Simulation summary

- K₃NaAg₂SbBi (#1): MS-B86bl (remark: doubtful: it includes the strain energy of another functional's geometry) total energy minus that of the Pm configuration in which 48% of pairs are unlike 0.737 meV/atom